Calculated properties

Task: estimate the RPBE + transition-state theory with r2SCAN vibrations result for vanadium trialuminide (Al3V) (space group No. 139) (0.2 at.% excess Al, D022 structure) (remark: the same calculation in r2SCAN missed its lab check on diffusion in compounds; a lower path may exist; uses lower magnetic states in which it wasn't relaxed).
Answer: Arrhenius activation energy at 300 °C of the net-transport (not tracer) diffusivity of V (along c) 4.42 eV, log10 of the net-transport (not tracer) diffusivity of V in cm²/s at 100 °C (along c) -59.3, log10 of the net-transport (not tracer) diffusivity of V in cm²/s at 300 °C (along c) -38.4 and log10 of the net-transport (not tracer) diffusivity of V in cm²/s at 400 °C (along c) -32.7